[SOGGA11] ordered AgZn0.5Cd0.5 (I-4m2), lattice parameters set to Ag2ZnIn values: density of states within about 0.2 eV of the Fermi energy = 0.303 states/eV per atom, Fermi velocity averaged over the Fermi surface = 12.48 10⁵ m/s
[r2SCAN meta-GGA] TiZn2Sb (P4/mmm): density of states within about 0.2 eV of the Fermi energy = 0.622 states/eV per atom, Drude plasma energy ħω_p averaged over directions = 5.784 eV, in-plane Drude plasma frequency = 5.908 eV, free-carrier plasma energy in the c direction = 5.529 eV, directionally averaged resistivity–mean free path product = 9.940 10⁻¹⁶ Ω m², basal-plane ρλ = 9.649 10⁻¹⁶ Ω m²
[DFT-LDA] RhNi7 (Fm-3m): density of states within about 0.2 eV of the Fermi energy = 1.856 states/eV per atom, spin polarization around the Fermi energy = -55.64 %, maximum site-projected spin moment = 0.764 Bohr magnetons
[r2SCAN meta-GGA] RuPdZnGa (Pmmm): density of states within about 0.2 eV of the Fermi energy = 0.352 states/eV per atom, Fermi velocity averaged over the Fermi surface = 5.494 10⁵ m/s, Drude plasma energy ħω_p averaged over directions = 5.147 eV, directionally averaged resistivity–mean free path product = 12.83 10⁻¹⁶ Ω m²
[r2SCAN+rVV10] Mn2Ge (P63/mmc), +1.5% shear deformation between [0001] and [11-20]: density of states within about 0.2 eV of the Fermi energy = 0.468 states/eV per atom, spin polarization around the Fermi energy = -14.12 %, maximum site-projected spin moment = 3.420 Bohr magnetons, strain energy = 0.563 meV per atom, shear stress component = 0.882 GPa
[MS2] Ba2ZnGe (Fm-3m): density of states within about 0.2 eV of the Fermi energy = 0.127 states/eV per atom
[r2SCAN-L] HfTa3CN3 (P3m1): density of states within about 0.2 eV of the Fermi energy = 0.373 states/eV per atom
[r2SCAN+SOC] Hf4CuZnN2 (P-6m2), lattice parameters set to Hf4AuZnN2 values: density of states within about 0.2 eV of the Fermi energy = 0.517 states/eV per atom
[DFT-LDA] Au4PdSn3 (Pmm2) (remark: doubtful: it relaxed to a cell whose proportions differ from the given one's by over 8%): density of states within about 0.2 eV of the Fermi energy = 0.408 states/eV per atom
[r2SCAN+SOC] HfNbTi2C4 (Pmm2): density of states within about 0.2 eV of the Fermi energy = 0.224 states/eV per atom
[WC] MoMgZn2 (P4/mmm): density of states within about 0.2 eV of the Fermi energy = 0.485 states/eV per atom, Fermi velocity averaged over the Fermi surface = 5.629 10⁵ m/s
[HSE06+D3(BJ)] TaVMoS6 (P3m1): density of states within about 0.2 eV of the Fermi energy = 0.198 states/eV per atom, spin polarization around the Fermi energy = 9.71 %, maximum site-projected spin moment = 1.244 Bohr magnetons